DFT results

Compound & Symmetry & System & experimental value & Functional & Remark & Result \\
\hline
FeB-type TiSi & #62 & (010) surface plane, 11.0 Å thick & - & WC & - & electronic density of states near the Fermi level (within about 0.2 eV) 0.576 states/eV per atom \\
ScAlO3 (scandium aluminum oxide) & #161 & neutral scandium monovacancy (VSc), 40 atoms/cell & - & PBEsol & - & total spin magnetic moment of the cell 3 μB; largest atomic spin magnetic moment 0.381 μB \\
wurtzite BN & - & (11-20) surface plane, 12.8 Å thick & BN (cubic, F-43m): electron affinity -0.3 eV & r2SCAN & - & CBM depth below vacuum 2.35 eV \\
intermetallic Ti2Mo3 & #12 & (100) surface plane, 6.3 Å thick & - & PBEsol & - & mean nearest-neighbor separation 2.557 Å; distance between the top and bottom atomic planes of the slab 4.729 Å; separation of the closest pair of atoms 2.474 Å \\
intermetallic AgIn & #156 & (11-20) surface plane, 7.8 Å thick & - & PBEsol & - & γ_surf 0.58 J/m2 \\
MoWO4Cl4 & #6 & - & - & rev-vdW-DF2 & doubtful & average bond length from W to its 2 closest atoms 1.783 Å \\
Ni2AlBi & Pmn21 & (100) surface, 3.9 Å film & - & PBE & doubtful: it includes the strain energy of another functional's geometry & γ_surf 0.91 J/m2 \\
SrAgAs & P63/mmc & (11-20) surface, 8.9 Å film & - & r2SCAN & - & ionisation energy 3.72 eV \\
Bi4Te3S3 & - & freestanding sheet & - & r2SCAN & doubtful: it includes the strain energy of another functional's geometry & E_mix (reference: Bi2Te3 and Bi2S3 sheets of the same type) 43.77 meV/atom \\
NaAlGe (sodium aluminum germanide) & #129 & tin-for-germanium substitution (SnGe), site fraction 1/8 & - & PET-MAD-S 1.6 (machine-learned potential) & - & substitutional energy 0.39 eV \\
β-tin-type InSb & #119 & (100) surface plane, 14.5 Å thick & InSb (F-43m): work function 4.77 eV (300 K, photoelectric emission) & PBEsol+D3(BJ) & - & work function Φ 4.26 eV \\
NiSnBr6 (nickel tin bromide) & #146 & freestanding sheet, thickness 1 layer & - & HSEsol & - & calculated Eg 2.77 eV \\
Ge2Sb4Se3Te5 & #8 & freestanding sheet, thickness 1 layer & - & HSE06@PBE & doubtful & ionisation energy 5.59 eV \\
ScSbSeTe2 & #160 & - & - & LDA & - & frequency of the lowest Γ-point optical mode (negative values denote imaginary frequencies) 55.38 cm⁻¹ \\
HfZrS3Te & - & freestanding sheet & - & r2SCAN & - & lattice parameter a 3.742 Å; cell parameter along the b axis 6.492 Å; separation of the outermost nuclei along the surface normal 3.304 Å \\
Al2NP & P3m1 & (11-20) surface, 5.2 Å film & - & PBEsol & - & CBM depth below vacuum 4.01 eV \\